{"formula": "WReS2Te2", "sg": "P-6m2", "case": "on the lattice of TiReS2Te2", "xc": "DFT (LDA)", "density of states within about 0.2 eV of the Fermi energy [states/eV per atom]": 0.587}
{"formula": "hcp Cd", "sg": "P63/mmc", "xc": "DFT-PBE", "density of states within about 0.2 eV of the Fermi energy [states/eV per atom]": 0.245}
{"formula": "CuCoSi₄", "sg": "R-3m", "case": "under 4 GPa", "xc": "DFT-PBEsol", "density of states within about 0.2 eV of the Fermi energy [states/eV per atom]": 0.266}
{"formula": "L12 Pt₃Ti", "xc": "DFT-PBE", "remark": "doubtful", "density of states within about 0.2 eV of the Fermi energy [states/eV per atom]": 0.388, "avg. Fermi velocity v_F [10⁵ m/s]": 2.536}
{"formula": "NbTa₂Si₆", "sg": "C222", "case": "+1.2% [010] uniaxial strain", "xc": "DFT (LDA)", "density of states within about 0.2 eV of the Fermi energy [states/eV per atom]": 0.344}
{"formula": "NiPdFe₂", "sg": "Pmm2", "xc": "DFT-PBEsol", "density of states within about 0.2 eV of the Fermi energy [states/eV per atom]": 0.900, "avg. Fermi velocity v_F [10⁵ m/s]": 3.015, "spin polarization around the Fermi energy [%]": -66.29, "largest atomic spin magnetic moment [μ_B]": 2.758}
{"formula": "Mo₅Ta₃", "sg": "Pmmm", "case": "biaxially strained by -3% in the (010) plane", "xc": "DFT-r2SCAN", "density of states within about 0.2 eV of the Fermi energy [states/eV per atom]": 0.512, "strain energy [meV per atom]": 36.58, "avg. in-plane stress (+ = tension) [GPa]": -12.22}
{"formula": "hexagonal close-packed Ag", "xc": "DFT (LDA)", "density of states within about 0.2 eV of the Fermi energy [states/eV per atom]": 0.280, "avg. Fermi velocity v_F [10⁵ m/s]": 13.40}
{"formula": "BiTaSe4", "case": "sheet", "xc": "optB88-vdW", "density of states within about 0.2 eV of the Fermi energy [states/eV per atom]": 0.294}
{"formula": "PbCdH4", "sg": "P4/mmm", "case": "at 8 GPa", "xc": "DFT-r2SCAN", "density of states within about 0.2 eV of the Fermi energy [states/eV per atom]": 0.071}
{"formula": "1T-NiTe₂", "sg": "P-3m1", "case": "biaxially strained by -1.5% in the (10-10) plane", "xc": "r²SCAN+rVV10", "density of states within about 0.2 eV of the Fermi energy [states/eV per atom]": 0.492, "avg. Fermi velocity v_F [10⁵ m/s]": 6.351}
{"formula": "PtGe", "sg": "R3m", "case": "on the lattice of SnGe", "xc": "DFT-PBE", "density of states within about 0.2 eV of the Fermi energy [states/eV per atom]": 0.597}
{"formula": "TiHf₂N₃", "sg": "P-3m1", "case": "biaxially strained by -4.5% in the (0001) plane", "xc": "DFT-PBE", "density of states within about 0.2 eV of the Fermi energy [states/eV per atom]": 0.320}
{"formula": "CrB", "sg": "Cmcm", "case": "+2% uniaxial strain along [010]", "xc": "r²SCAN+rVV10", "density of states within about 0.2 eV of the Fermi energy [states/eV per atom]": 0.617, "avg. Fermi velocity v_F [10⁵ m/s]": 3.559, "strain energy [meV per atom]": 5.588, "σ (uniaxial, tension positive) [GPa]": 10.70}
{"formula": "NiIrGeSi", "sg": "Pmn2₁", "xc": "DFT-PBEsol", "density of states within about 0.2 eV of the Fermi energy [states/eV per atom]": 0.188}
{"formula": "Ag₂Pb₂CTe", "sg": "P-6m2", "xc": "r²SCAN+rVV10", "density of states within about 0.2 eV of the Fermi energy [states/eV per atom]": 0.235}